Calculations on the complex formed by a N substitutional on C and a vacant Si site in 3C-SiC in #216 (3C polytype, charge -1, spin 1, about C3v symmetry, nucleus: C with 3 Si at 1.82 to 1.83 Å, with the most spin, mean of 3 alike) with r2SCAN on HSE06 geometries (remark: in a test radical the isotropic part was over 25% off the all-electron value) yield an isotropic HFCC for ¹³C of 83.2 MHz and a b(¹³C) (where A∥ = a + 2b) of 23.9 MHz. With PBEsol on HSE06 geometries, we obtain for the complex formed by a substitutional Ge atom and a native C interstitial in cubic diamond (C) (charge +1, spin 1/2, about C1 symmetry, nucleus: C with 3 C at 1.39 to 1.50 Å and 1 Ge at 1.82 Å, 2.13 Å from the atom with the most spin) an isotropic HFCC for ¹³C of 49.5 MHz, a b(¹³C) (where A∥ = a + 2b) of 7.51 MHz and a spin-up minus spin-down electron count in the atom's Voronoi cell of 0.060 electrons.